DFT results

Q: What does r2SCAN+rVV10 give for one HF molecule in densified amorphous SiO2 (at one cell's lowest site, centred 2.53 Å from the nearest atom of the undisturbed glass, closest contact H to O 1.63 Å) (remark: not checked against measurements; the glass is a bond-switching model)?
A: The solution energy (from the free gas, negative if bound) is -0.49 eV and the zero-point correction to the solution energy is 0.09 eV.

Q: What does r2SCAN give for H trapped at a vacancy of N in TiN in Fm-3m (H next to 6 Ti, including the vacancy's formation, H taken from H2 gas, removed N referred to the pure element) (remark: not checked against measurements)?
A: The solution energy (without zero-point energy) is 2.66 eV and the solution energy (with zero-point energy) is 2.68 eV.

Task: estimate the HSE06 on r2SCAN geometries result for an extra Mo atom in phosphosilicate glass with one P to eight Si (charge 0, mean over cells' lowest sites) (remark: not checked against measurements; the glass is a bond-switching model).
Answer: solution energy (against a free Mo atom) -1.99 eV

Q: What does r2SCAN give for $\mathrm{Zr_{Al}}$ in NiAl in Pm-3m (rich limits set by the pure elements or spontaneous vacancies, ignoring other compounds) (remark: not checked against measurements)?
A: The solution energy (Ni-rich, Zr from bulk Zr) is -0.12 eV and the solution energy (Al-rich, Zr from bulk Zr) is 0.94 eV.

Task: estimate the rev-vdW-DF2 on r2SCAN+rVV10 geometries result for one NO molecule in amorphous hydrogenated silicon with 10 at.% hydrogen content (simulated as H$_{12}$Si$_{108}$) (at one cell's lowest site, centred 2.33 Å from the nearest atom of the undisturbed glass, closest contact N to H 2.24 Å) (remark: not checked against measurements; a learned potential made the glass; the search can miss sites where the gas takes an electron or reacts; for the intact gas, which may also react with the glass).
Answer: solution energy (from the free gas, negative if bound) -0.21 eV

Task: estimate the rev-vdW-DF2 on r2SCAN+rVV10 geometries result for one Ar atom in BPSG oxide with atomic ratios B/Si = 3/14 and P/Si = 2/14 (simulation cell Si$_{28}$B$_6$P$_4$O$_{75}$) (at one cell's lowest site, centred 3.01 Å from the nearest atom of the undisturbed glass, closest contact Ar to O 3.09 Å) (remark: not checked against measurements; the glass is a bond-switching model).
Answer: solution energy (from the free gas, negative if bound) -0.18 eV

Task: estimate the r2SCAN result for $\mathrm{Si_{Ti}}$ in TiAl$_3$ in I4/mmm (remark: not checked against measurements).
Answer: solution energy (against bulk Si and bulk Ti) 3.24 eV

Task: estimate the r2SCAN result for $\mathrm{Nb_{Sc}}$ in Al$_3$Sc in Pm-3m (remark: not checked against measurements).
Answer: solution energy (against bulk Nb and bulk Sc) 0.62 eV